r²SCAN+rVV10 gives fluorinated anatase TiO2(101), with 5.2 terminal F and 5.2 bridging F per nm², after replacing 0.9 O per nm² by 2 F each (1.16 nm² cell) (remark: a rebuilt layer, which a real surface needn't reach; from a provisional projection) a mean ICOHP of the intact back bonds to F before the modification (lifted surface Ti bonded to 1 F of the added atoms) of -3.18 eV and a mean ICOHP of the intact back bonds to F after the modification (lifted surface Ti bonded to 1 F of the added atoms) of -2.44 eV. r²SCAN+rVV10 predicts that 4.4 HF/nm² adsorbed on fluorinated α-Al2O3(0001) with an initial bridging-F coverage of 15.3 nm⁻² (lateral cell area of 1.37 nm²) (remark: a rebuilt layer, which a real surface needn't reach; from a provisional projection) has a mean ICOHP of the intact back bonds to F before the modification (lifted surface Al bonded to 2 F of the added atoms) of -4.83 eV and a mean ICOHP of the intact back bonds to F after the modification (lifted surface Al bonded to 2 F of the added atoms) of -4.88 eV.